Simulation summary

According to HSE06 hybrid DFT, Ca₂SnS₄ (space group Pbam) has a volume of 22.8 Å³ per atom.
At the DFT (PBEsol) level, U₃RuRh₂Sn₃ (space group P6̄) shows a volume of 20.1 Å³ per atom.
According to r2SCAN meta-GGA, SrMn₂F₆ (space group P3̄1m) has a volume of 15.2 Å³ per atom.
At the r2SCAN meta-GGA level, YCu₄AlGa (space group I4̄m2) shows a volume of 14.7 Å³ per atom.
According to r2SCAN meta-GGA, UFe₂Si₂ (space group I4/mmm) (remark: doubtful) has a volume of 14.5 Å³ per atom.
At the PET-OMat-S (machine-learned potential) level, NaFeP (space group P4/nmm) shows a volume of 16.1 Å³ per atom.
According to SCAN+rVV10, Mg₂STe (space group I4̄2d) has a volume of 27.3 Å³ per atom.
According to SevenNet-0 (machine-learned potential), Ca₅NbO₆ (space group C2/m) has a volume of 13.4 Å³ per atom.
According to DFT (PBEsol), Zn4CuNiSe8 (space group F-43m) has a volume of 19.9 Å³ per atom.
At the DFT (PBEsol) level, Co₆Zn₂CdSi₃ (space group Cmmm) (remark: doubtful: it relaxed to a cell whose proportions differ from the given one's by over 8%) shows a volume of 11.3 Å³ per atom.
At the r²SCAN+SOC level, Cs₃RbF₈ (space group Immm) shows a volume of 20.4 Å³ per atom.
At the PET-OMat-S (machine-learned potential) level, Ba₂RhNi (space group R3m) shows a volume of 35.1 Å³ per atom.